Computed values

Compound; Case; Method; Remark; Result
amorphous Si3N4 surface with 4.3 NH2 nm⁻² and 4.3 NH nm⁻²; reaction N-H* + Hf(NMe2)4 → N-Hf(NMe2)3* + HNMe2 (Hf(NMe2)4 = tetrakis(dimethylamido)hafnium), 1.16 nm² supercell, gas pressure 10 Pa; transition-state theory on ωB97M-V//r2SCAN+rVV10; "r2SCAN+rVV10 missed its lab check on sticking probabilities; crowded by its periodic images; includes a surface proton's move; its edge-sharing tetrahedra may be unusually reactive; one patch of a glass that a learned potential made; the adsorbed molecule has a nearly broken bond; the slab has a lower form"; "log10 of the net rate per site in s⁻¹ at 150 °C, ignoring competing reactions 3.9; log10 of the net rate per site in s⁻¹ at 250 °C, ignoring competing reactions 2.6; log10 of the net rate per site in s⁻¹ at 350 °C, ignoring competing reactions 1.1; log10 of the net rate per site in s⁻¹ at 450 °C, ignoring competing reactions 0.1"
amorphous SiO2 surface bearing 4.1 OH groups per nm²; reaction O-H* + Ru(PhEt)(Et-chd) → O-Ru(PhEt)(Et-chd·H)* (Ru(PhEt)(Et-chd) = (1-ethyl-1,4-cyclohexadiene)(ethylbenzene)ruthenium), 1.45 nm² supercell, gas pressure 10 Pa; transition-state theory on optB88-vdW//r2SCAN+rVV10; "r2SCAN+rVV10 missed its lab check on sticking probabilities; a higher saddle may lie on the way; a lower path may exist; an approximate top, which may be no true saddle; one patch of a glass that a learned potential made; the adsorbed and transition states count from slightly different forms of the surface; the product can fall back, so it assumes a further step that takes 1 s; the slab has a lower form"; "log10 of the net rate per site in s⁻¹ at 150 °C, ignoring competing reactions 1.2; log10 of the net rate per site in s⁻¹ at 250 °C, ignoring competing reactions -0.5; log10 of the net rate per site in s⁻¹ at 350 °C, ignoring competing reactions -3.0; log10 of the net rate per site in s⁻¹ at 450 °C, ignoring competing reactions -4.9"
bare W(110); "reaction HfCl4 → HfCl3* + Cl* at a full inhibitor layer of trimethoxy(phenyl)silane (bound by SiPh(OMe)3 → SiC9H13O3* + ½ H2; 1.3 per nm²), less one molecule per cell,, 1.48 nm² cell, gas at 10 Pa"; transition-state theory on rev-vdW-DF2//r2SCAN+rVV10; "not checked against measurements; the product can fall back, so it assumes a further step that takes 1 s; with estimated vibrations"; "log10 of the net rate per site in s⁻¹ at 150 °C, ignoring competing reactions 0.4; log10 of the net rate per site in s⁻¹ at 250 °C, ignoring competing reactions 0.4; log10 of the net rate per site in s⁻¹ at 350 °C, ignoring competing reactions 0.4"
amorphous Al2O3 surface bearing 7.2 OH groups per nm²; "reaction C3H7O* + H* → iPrOH at a full inhibitor layer of isopropanol (bound by iPrOH + OH* → C3H7O* + H2O; 3.6 per nm²), in-plane cell area 1.11 nm²"; transition-state theory on rev-vdW-DF2//r2SCAN+rVV10; "r2SCAN+rVV10 missed its lab check on layers' densities and losses; one patch of a glass that a learned potential made; the slab has a lower form"; "log10 of the net rate per site in s⁻¹ at 150 °C, ignoring competing reactions 2.0; log10 of the net rate per site in s⁻¹ at 250 °C, ignoring competing reactions 4.9; log10 of the net rate per site in s⁻¹ at 350 °C, ignoring competing reactions 6.6; log10 of the net rate per site in s⁻¹ at 450 °C, ignoring competing reactions 7.5"
amorphous HfO2 surface bearing 6.7 OH groups per nm²; "reaction O-[C8H11O2Si]* + Hf(NMe2)4 → O-Hf(NMe2)3* + [C8H11O2Si]NMe2* (Hf(NMe2)4 = tetrakis(dimethylamido)hafnium) at a full inhibitor layer of trimethoxy(phenyl)silane (bound by SiPh(OMe)3 + H* → SiC8H11O2* + CH4O; 2.5 per nm²), 1.19 nm² supercell, gas pressure 10 Pa"; transition-state theory on ωB97M-V//r2SCAN+rVV10; "not checked against measurements; from a constrained structure, not a true saddle; one patch of a glass that a learned potential made; the final products' energy is unknown; with estimated vibrations"; "log10 of the net rate per site in s⁻¹ at 150 °C, ignoring competing reactions -46.7; log10 of the net rate per site in s⁻¹ at 250 °C, ignoring competing reactions -39.2; log10 of the net rate per site in s⁻¹ at 350 °C, ignoring competing reactions -34.2"
clean (111) surface of copper; "reaction HfCl4 → HfCl3* + Cl* at a full inhibitor layer of 2,2,6,6-tetramethyl-3,5-heptanedione (enol) (bound by Hthd → C11H19O2* + ½ H2; 1.3 per nm²), less one molecule per cell,, 1.48 nm² supercell, gas pressure 10 Pa"; transition-state theory on optB88-vdW//r2SCAN+rVV10; "not checked against measurements; the product can fall back, so it assumes a further step that takes 1 s; with estimated vibrations"; "log10 of the net rate per site in s⁻¹ at 150 °C, ignoring competing reactions -0.5; log10 of the net rate per site in s⁻¹ at 250 °C, ignoring competing reactions -2.2; log10 of the net rate per site in s⁻¹ at 350 °C, ignoring competing reactions -3.7"
clean (0001) surface of ruthenium; "reaction [C4H7O]* + Hf(MeCp)2Me(OMe) → Me* + [C4H7O]Hf(MeCp)2(OMe)* (Hf(MeCp)2Me(OMe) = methoxo(methyl)bis(methylcyclopentadienyl)hafnium) at a full inhibitor layer of butanal (bound by butanal → C4H7O* + ½ H2; 3.8 per nm²), less one molecule per cell,, 1.57 nm² supercell, gas pressure 10 Pa"; transition-state theory on optB88-vdW//r2SCAN+rVV10; "not checked against measurements; an unconfirmed saddle; the product can fall back, so it assumes a further step that takes 1 s; with estimated vibrations"; "log10 of the net rate per site in s⁻¹ at 150 °C, ignoring competing reactions 2.7; log10 of the net rate per site in s⁻¹ at 250 °C, ignoring competing reactions -0.2; log10 of the net rate per site in s⁻¹ at 350 °C, ignoring competing reactions -3.0"
O-terminated TiN(111) with 1 ML O on the sites of the next N layer and H on 1/3 of the O atoms; reaction O-H* + Ru(EtCp)(NC4H4) → O-Ru(EtCp)* + pyrrole (Ru(EtCp)(NC4H4) = (ethylcyclopentadienyl)(pyrrolyl)ruthenium), 0.93 nm² supercell, gas pressure 10 Pa; transition-state theory on rev-vdW-DF2//r2SCAN+rVV10; "this method missed its lab check on sticking probabilities; a higher saddle may lie on the way; an unconfirmed saddle"; "log10 of the net rate per site in s⁻¹ at 150 °C, ignoring competing reactions -6.7; log10 of the net rate per site in s⁻¹ at 250 °C, ignoring competing reactions -5.6; log10 of the net rate per site in s⁻¹ at 350 °C, ignoring competing reactions -4.9; log10 of the net rate per site in s⁻¹ at 450 °C, ignoring competing reactions -4.3"
clean (110) surface of molybdenum; "reaction [C5H7O2]* + MoO2Cl2 → Cl* + [C5H7O2]MoO2Cl* at a full inhibitor layer of acetylacetone (enol) (bound by Hacac → C5H7O2* + ½ H2; 3.3 per nm²), 1.54 nm² supercell, gas pressure 10 Pa"; transition-state theory on optB88-vdW//r2SCAN+rVV10; "not checked against measurements; an unconfirmed saddle; the adsorbed precursor is ionized, so this holds only at about one per cell; the product can fall back, so it assumes a further step that takes 1 s; with estimated vibrations"; "log10 of the net rate per site in s⁻¹ at 250 °C, ignoring competing reactions -10.0; log10 of the net rate per site in s⁻¹ at 400 °C, ignoring competing reactions -10.9; log10 of the net rate per site in s⁻¹ at 550 °C, ignoring competing reactions -11.5"